formula & space group & case & theory & remark & result & expt. \\
\hline
Zn2SiO4 & I-42d & Rh substituting for Si, 1 in 6 & HSE06 & - & theoretical largest energy gap near the Fermi level 2.426 eV; theoretical highest occupied to lowest unoccupied eigenvalue gap 2.426 eV; total magnetization of the cell 1 μ_B; highest spin magnetic moment among all atomic sites 0.532 μ_B & undoped Zn2SiO4 (willemite, R-3): band gap = 5.4 eV \\
Cu$_{3}$NbS$_{2}$Te$_{2}$ & Cmm2 & I$_\text{Te}$ defect, 1 in 8 & HSE06 & - & theoretical largest energy gap near the Fermi level 0.913 eV; theoretical highest occupied to lowest unoccupied eigenvalue gap 0.744 eV; total magnetization of the cell 0.999 μ_B; highest spin magnetic moment among all atomic sites 0.554 μ_B & - \\
bridgmanite (MgSiO$_{3}$) & - & W$_\text{Mg}$ defect, 1 in 8 & HSE06 & - & theoretical largest energy gap near the Fermi level 3.339 eV; theoretical highest occupied to lowest unoccupied eigenvalue gap 3.339 eV; total magnetization of the cell 2 μ_B & undoped MgSiO3 (enstatite, Pbca): band gap = 8.8 eV (300 K, normal-incidence specular reflectance) \\
MgZnO$_{2}$ & I-42d & Mn$_\text{Zn}$ defect, under +0.75% of biaxial strain in the (001) plane, 1 in 8 & DD-RSH-CAM & doubtful & theoretical largest energy gap near the Fermi level 4.478 eV & Mg0.5Zn0.5O (alloy): band gap = 4.5 eV (film, metastable solid solution) \\